Calculated properties

GeBiSbSe4 in R3m by PBE+D3(BJ) → V/N 24.2 Å³ per atom
IrCu in No. 65 by SevenNet-l3i5 (machine-learned potential) → enthalpy of formation 0.19 eV/atom
SrPbTi2O6 in No. 123, biaxially strained by +1.5% in the (001) plane by DFT-r2SCAN (remark: doubtful) → directionally averaged hole effective mass (harmonic mean) 1.619 m_0
MoReS3Te in P3m1 by DFT-r2SCAN (remark: doubtful: it includes the strain energy of another functional's geometry) → enthalpy of formation -0.49 eV/atom
CuSbOSe in R3m, at 2 GPa by DFT-PBEsol → V/N 17.6 Å³ per atom
HfTaC2 in P2/m, +3.6% uniaxial strain along [100] by DFT (LDA) → density of states N(E) averaged over approximately EF ± 0.4 eV 0.270 states/eV per atom
AuBiAsCl in No. 160 by SevenNet-0+D3(BJ) (machine-learned potential) → minimum optical phonon frequency ω_min at the Γ point (imaginary modes negative) -102.9 cm-1
Hg4SSe3 in P3m1 by DFT-PBEsol → isotropic shear modulus μ (Hill approximation) 13.98 GPa, VRH-averaged elastic modulus E 38.52 GPa, second-order elastic constant C11 72.36 GPa, second-order elastic constant C12 46.47 GPa, second-order elastic constant C13 38.25 GPa, second-order elastic constant C33 83.97 GPa